Calculations on trigonal MoS₂Se₂Ti in P3m1, No. 156 with optB88-vdW yield a cell volume per atom of 20.3 Å^3/atom.